DFT results

Compound & Symmetry & System & Functional & Remark & Electron-phonon coupling constant λ & Electrons' mean free path at 300 K [nm] & experiment \\
\hline
PtRh2 & No. 63 & - & r2SCAN & - & 0.745 & 2.896 & - \\
Cu2Pt & Fd-3m & - & PBEsol & - & 0.204 & 20.33 & - \\
Ba2MgSbO6 & No. 225 & - & r2SCAN & doubtful & 0.141 & 4.951 & - \\
SrMgZnAl2 & No. 44 & - & r2SCAN & - & 0.288 & 12.89 & - \\
TaNbAl4 & F-43m & - & r2SCAN & - & 0.627 & 4.302 & - \\
PtCu2Al & P2/m & - & r2SCAN & - & 0.309 & 14.37 & - \\
TiWNiAl & No. 216 & - & PBEsol & doubtful & 1.029 & 1.246 & - \\
copper & No. 225 & - & PBEsol & - & 0.119 & 41.13 & electron–phonon coupling constant 0.13 (average over Fermi surface) \\
Ga2AlN2P & No. 156 & (11-20) plane strained biaxially by +2%, remaining dimensions unchanged & r2SCAN & doubtful & 0.168 & 41.97 & - \\
Ti3Te & No. 223 & - & PBEsol & doubtful & 1.422 & 1.035 & - \\
LuZn & Pm-3m & on the lattice of ZrZn & PBEsol & - & 0.601 & 2.627 & - \\
ScHfIrAg & No. 216 & with the lattice vectors of ScHfIrRh & PBEsol & - & 0.649 & 3.301 & - \\
Ta6PtAg & Pm-3 & - & r2SCAN & doubtful & 1.849 & 1.079 & - \\
MnP-type nickel monosilicide & No. 62 & biaxially strained by +1.5% in the (001) plane & r2SCAN & - & 0.227 & 14.50 & - \\
TaMoW2 & P2/m & - & r2SCAN & - & 0.182 & 24.99 & - \\
ScZr2AgCu2Al3 & No. 38 & - & r2SCAN & - & 0.387 & 4.129 & - \\
Sc6Al2NO & Fm-3m & - & r2SCAN & - & 0.258 & 6.316 & - \\
Ta2WSi6 & No. 21 & - & r2SCAN & - & 0.329 & 8.175 & - \\
platinum & No. 225 & - & PBEsol & - & 0.522 & 6.013 & electron–phonon coupling constant 0.6 (empirical, from tunnelling, Tc and specific heat) \\
Nb2WMo & Cmm2 & - & r2SCAN & - & 0.368 & 10.70 & - \\
TiMoSi & No. 46 & - & r2SCAN & - & 0.289 & 4.854 & - \\
TiPdCu2 & Pmmn & on the lattice of TiPdAu2 & PBEsol & - & 0.443 & 3.558 & - \\
GeSi2C2Sn & No. 156 & [1-100]–[11-20] shear strain: +3.6% & r2SCAN & - & 0.320 & 9.662 & - \\
TiTaPtAl5 & No. 25 & - & r2SCAN & - & 0.312 & 6.823 & - \\